Mg2CdZnS2O2 (Pm, #6) | DFT (PBEsol) | transverse speed of sound in a polycrystal 2.445 km/s | elastic Debye temperature 319.5 K
potassium lutetium tetrafluoride (KLuF4) (R-3m, #166), (11-20) surface plane, 5.9 Å thick film | DFT (PBE) | electron affinity 2.05 eV
boron arsenide (BAs) (P-6m2, #187), two-dimensional crystal, 1-layer | DFT-LDA | ionization energy 5.02 eV
(110) zinc blende cadmium sulfide surface (F-43m, #216), 16.5 Å thick film | GLLB-SC | calculated smallest direct gap 2.647 eV; vs experiment: bulk CdS (sphalerite, F-43m): band gap 2.4 eV
BaSc2B2O7 (R32, #155) | hybrid DFT (HSE06) | calculated band gap 5.79 eV
tungsten phosphide (WP), film, in (11-20) orientation,, ~10 Å thick, outermost P replaced by C | DFT (PBEsol) | mean distance to the nearest neighbour 2.275 Å | height between the outermost atoms 7.417 Å | distance from a replaced site to the nearest atom of the rest of the film 2.059 Å
eta-AuSn4 (Ccce, #68) | PET-OMAD-S (machine-learned potential) | energy of formation -0.11 eV/atom; vs experiment: AuSn4 (η, Aea2): formation enthalpy -38.7 kJ/mol (273 K)
MgZn2S2Se (P3m1), (11-20) surface, 4.0 Å film | PW91 | electron affinity 2.94 eV